Computed values

Task: estimate the PBEsol+D3(BJ) result for the (100) surface of Cd3Zn2Se2Te3 [Imm2] (4.3 Å film).
Answer: IP 5.3 eV

Task: estimate the r²SCAN result for a Pt substitutional on Sc (site 1 of 2) in Sc$_2$S$_3$ [Fddd, no. 70] (1 in 16).
Answer: M$_{tot}$ per cell 1 Bohr magnetons and highest spin moment of any atom 0.428 Bohr magnetons

Q: What does HSE06 give for the (001) facet of PuTe$_2$ [P4/nmm, no. 129] (8.7 Å film)?
A: The D(E) averaged from about 0.2 eV below to about 0.2 eV above E$_F$ is 0.149 states/eV per atom, the electron spin polarization in an energy window around E$_F$ is 22.20 % and the highest spin moment of any atom is 4.950 Bohr magnetons.

Q: What does r²SCAN give for the (100) surface of InAlPAs [Pmn21] (6.1 Å film)?
A: The IP is 5.6 eV.

Task: estimate the HSE06 result for the (010) facet of IrAsTe [P2$_1$/c, no. 14] (12.3 Å film) (remark: doubtful: it includes the strain energy of another functional's geometry).
Answer: E$_{surf}$ 1.4 J m⁻²

Q: What does GGA-PBEsol give for Co13Ni3 [Amm2]?
A: The D(E) averaged from about 0.4 eV below to about 0.4 eV above E$_F$ is 0.957 states/eV per atom, the electron spin polarization in an energy window around E$_F$ is -55.77 % and the highest spin moment of any atom is 1.666 Bohr magnetons.

Task: estimate the HSE06 result for the (100) facet of SnSc$_3$O [P4/mbm, no. 127] (12.3 Å film).
Answer: WF 2.7 eV

Q: What does r²SCAN give for BaPt4In6 [I-42m]?
A: The cell parameter a is 7.114 angstrom, the length of lattice vector c is 9.996 angstrom, the mass per unit volume is 10.55 g/cm3, the ⟨d$_{NN}$⟩ is 2.741 angstrom and the separation of the closest pair of atoms is 2.657 angstrom.

Q: What does r²SCAN give for the (11-20) facet of SnAgSc [P-6m2, no. 187] (11.7 Å film)?
A: The E$_{surf}$ is 1.1 J m⁻².

Q: What does HISS give for a neutral Cl-site vacancy (site 1 of 2) in Fr$_2$AsCl$_5$ [I4mm, no. 107] (32-atom cell)?
A: The calculated largest eigenvalue gap in the neighborhood of the Fermi level is 2.945 eV, the calculated HOMO-LUMO energy gap ΔE$_{HL}$ is 2.945 eV, the M$_{tot}$ per cell is 1 Bohr magnetons and the highest spin moment of any atom is 0.515 Bohr magnetons.

Q: What does HISS give for Mg5Pt2 [C2/c]?
A: The D(E) averaged from about 0.4 eV below to about 0.4 eV above E$_F$ is 0.305 states/eV per atom.

Task: estimate the HISS result for a neutral Zn-site vacancy (site 1 of 4) in Zn$_6$CoIr [Pmm2, no. 25] (32-atom cell).
Answer: D(E) averaged from about 0.4 eV below to about 0.4 eV above E$_F$ 0.282 states/eV per atom

Task: estimate the LDA result for the (101) surface of YB4 [P4/mbm] (6.9 Å film).
Answer: WF 4.4 eV
In the lab, YB4 (phase not stated) shows a work function of 3.45 eV (1890 K, effective work function, approximate, thermionic emission).

Q: What does r²SCAN give for a neutral Zn vacancy in RhAuCuZn [F-43m] (32-atom cell)?
A: The average outward breathing displacement of the defect's nearest neighbours is -0.068 angstrom and the maximum host-atom displacement Δr$_{max}$ is 0.121 angstrom.

Task: estimate the HSE03 result for the (10-10) facet of Ni$_2$Si [P-62m, no. 189] (5.5 Å film) (remark: doubtful: it includes the strain energy of another functional's geometry).
Answer: E$_{surf}$ 2.2 J m⁻²

Q: What does r2SCAN+rVV10 give for a sheet of CdSn2O2Br2 [C2/m] (2 layers)?
A: The energy of cleavage is 0.3 J m⁻².

Task: estimate the HSE06 result for InGa6P7 [P1].
Answer: calculated largest eigenvalue gap in the neighborhood of the Fermi level 2.295 eV and calculated HOMO-LUMO energy gap ΔE$_{HL}$ 2.295 eV

Q: What does LDA give for Cu substituting for Zn (next to 4 Al and 8 Zn) in Zn3Al [P4/mmm] (1 in 24)?
A: The D(E) averaged from about 0.4 eV below to about 0.4 eV above E$_F$ is 0.292 states/eV per atom.

Q: What does r²SCAN give for the (110) facet of PtRh$_4$Ta$_5$ [P4/mmm, no. 123] (8.0 Å film)?
A: The E$_{surf}$ is 2.8 J m⁻².

Task: estimate the HSE06 result for the (11-20) facet of AuPt$_2$Fe [R-3m, no. 166] (6.9 Å film).
Answer: calculated energy band gap 0.0 eV

Q: What does r²SCAN give for the (11-20) facet of ScYCTe [P6$_3$mc, no. 186] (7.3 Å film)?
A: The IP is 4.9 eV.

Q: What does LDA give for ScTiPd3Au4 [Cm]?
A: The average volume per atom is 16 Å³ per atom.

Q: What does r2SCAN+rVV10 give for a neutral Co vacancy in FeCo2PtNi4 [Pmmm] (32-atom cell, from the pure elements)?
A: The E$_{form}$ is 1.6 eV.

Q: What does r2SCAN+D3(BJ) give for Cd$_2$Mg$_2$S$_3$Te [R3m, no. 160]?
A: The calculated largest eigenvalue gap in the neighborhood of the Fermi level is 0.982 eV and the calculated HOMO-LUMO energy gap ΔE$_{HL}$ is 0.982 eV.

Task: estimate the LDA result for Al$_8$ZrB$_{18}$ [R-3m, no. 166] (far pair).
Answer: D(E) averaged from about 0.4 eV below to about 0.4 eV above E$_F$ 0.133 states/eV per atom

Q: What does LAK give for a Pb substitutional on Sb (3-fold site) in a sheet of Sc$_2$Sb$_2$Se$_3$Te$_3$ (25% Pb) (remark: doubtful)?
A: The WF is 5.1 eV.

Task: estimate the r²SCAN result for a Cd substitutional on Sc in GaInScN$_3$ [Cc, no. 9] (1 in 6).
Answer: M$_{tot}$ per cell 1 Bohr magnetons and highest spin moment of any atom 0.222 Bohr magnetons

Task: estimate the r2SCAN+rVV10 result for a neutral O interstitial defect in Co$_3$IrSi$_2$ [Pmc2$_1$, no. 26] (24-atom cell).
Answer: D(E) averaged from about 0.4 eV below to about 0.4 eV above E$_F$ 0.564 states/eV per atom, electron spin polarization in an energy window around E$_F$ -27.87 %, M$_{tot}$ per cell 10.37 Bohr magnetons and highest spin moment of any atom 1.379 Bohr magnetons

Task: estimate the GFN1-xTB (tight binding) result for a neutral Se antisite on the Te site in Zr$_3$SSe$_4$Te [P3m1, no. 156] (36-atom cell).
Answer: D(E) averaged from about 0.4 eV below to about 0.4 eV above E$_F$ 1.174 states/eV per atom

Task: estimate the HSE06 result for a Sn substitutional on Zn (site 1 of 5) in Zn$_{15}$Cu [P-6m2, no. 187] (1 in 45) (remark: doubtful: it includes the strain energy of another functional's geometry).
Answer: substitution energy 1.2 eV

Q: What does r²SCAN give for the (100) facet of BiYBa [I4/mmm, no. 139] (9.8 Å film)?
A: The ⟨d$_{NN}$⟩ is 3.408 angstrom, the slab thickness d between the centres of the outermost atoms is 8.067 angstrom and the separation of the closest pair of atoms is 3.259 angstrom.

Q: What does GGA-PBEsol give for a neutral La-site vacancy in Cu$_4$LaAsP$_2$ [P4/nmm, no. 129] (32-atom cell)?
A: The D(E) averaged from about 0.4 eV below to about 0.4 eV above E$_F$ is 0.282 states/eV per atom.